First-principles data

PBE predicts that indium metal(001) [Fm-3m, #225] (thickness t = 7.2 Å) has a surface energy of 0.34 J/m². In experiments on In (I4/mmm), the mean surface energy is 0.63 J/m² (generally measured just below melting point).

PBEsol predicts that PdPtTe2(010) [P21/m, #11] (thickness t = 4.0 Å) has a surface energy of 0.68 J/m².

PET-OMAD-S (machine-learned potential) gives AuLa(010) [Cmcm, #63] (thickness t = 11.4 Å) a surface energy of 0.61 J/m².

PET-OMat-S (machine-learned potential) predicts that AlCo3Fe2(110) [P4/mmm, #123] (thickness t = 6.1 Å) has a surface energy of 2.22 J/m².

PBEsol gives the (110) surface of LiBi [P4/mmm] (9.4 Å film) a surface energy of 0.50 J/m².

PBE predicts that wolframite nickel tungsten oxide(001) (thickness t = 7.4 Å) has a surface energy of 0.95 J/m².

PBEsol gives beta-nickel monohydride(110) (thickness t = 11.7 Å) a surface energy of 1.98 J/m².

PET-OMAD-S (machine-learned potential) gives Al3As2Bi(100) [I-4m2, #119] (thickness t = 4.2 Å) a surface energy of 0.55 J/m².

PBE gives CuLuS2(11-20) [P3m1, #156] (thickness t = 3.8 Å) (remark: doubtful: it includes the strain energy of another functional's geometry) a surface energy of 0.60 J/m².

r2SCAN predicts that AgAuPd2Sn2(10-10) [P-3m1, #164] (thickness t = 8.0 Å) (remark: doubtful: it includes the strain energy of another functional's geometry) has a surface energy of 0.58 J/m².

MACE-MPA-0 (machine-learned potential) predicts that GeIrNiSi(110) [Pmm2, #25] (thickness t = 6.8 Å) has a surface energy of 0.84 J/m².

PBEsol gives Al3As4Ga2P(100) [I-4m2, #119] (thickness t = 8.0 Å) a surface energy of 0.78 J/m².

WC gives C2HfSi(11-20) [P3m1, #156] (thickness t = 6.7 Å) (remark: doubtful: it includes the strain energy of another functional's geometry) a surface energy of 1.70 J/m².

PBEsol predicts that CoPd(11-20) [P-6m2, #187] (thickness t = 5.3 Å) has a surface energy of 2.12 J/m².

PBE predicts that MgSSeSn(11-20) [R3m, #160] (thickness t = 7.8 Å) (remark: doubtful: it includes the strain energy of another functional's geometry) has a surface energy of 0.26 J/m².

PBE predicts that Na2Zn(101) [I4/mcm, #140] (thickness t = 6.7 Å) has a surface energy of 0.29 J/m².